DFT results

Q: What does r²SCAN give for orthorhombic intermetallic HfTi2Ru (space group Immm)?
A: The unscreened plasma frequency is 3.77 eV, the root mean square (RMS) electron velocity on the Fermi surface is 3.03 ×10⁵ m/s, the ρ0 × λ is 11.4 ×10⁻¹⁶ Ω m², the ħω_p,min is 3.31 eV, the largest principal value of ωp is 4.28 eV and the ρλ along the most favorable axis is 8.40 ×10⁻¹⁶ Ω m².

Task: estimate the r2SCAN+rVV10 result for rhombohedral potassium scandium zirconium selenide (K3Sc3ZrSe8) (space group R-3m).
Answer: electron band mass 0.89 m0

Q: What does r2SCAN+rVV10 give for WMo3Se2S6 (space group P-6m2)?
A: The tungsten 5d occupation number per atom is 5.0, the DOS-weighted average of E − E_VBM over occupied W 5d states is -2.96 eV, the molybdenum 4d occupation number per atom is 5.1, the DOS-weighted average of E − E_VBM over occupied Mo 4d states is -3.79 eV, the selenium 4p occupation number per atom is 4.2 and the DOS-weighted average of E − E_VBM over occupied Se 4p states is -3.50 eV.

Task: estimate the r2SCAN+rVV10 result for C24H12Cl4O8S8 (space group C2/m).
Answer: electron band mass 2.00 m0